Q: What does DFT (PBE) give for the (010) face of bismuth selenide iodide (BiSeI) [Pnma] (film 4.2 angstroms in thickness)?
A: The IP is 6.00 eV.
Measurements on BiSeI (Pnma) find an ionisation energy of 6.3 eV (approximate; BiOI contamination observed on sample surface).

Task: estimate the r²SCAN+D3(BJ) result for In substituting for Ge (next to 6 Se) in GeSSe [P-3m1] (dopant: In, 7.14%).
Answer: a 3.509 Å, unit-cell edge length c 12.11 Å, mean distance between the dopant and its 6 nearest neighbours 2.673 Å and ΔV_atom/V_atom 1.159 %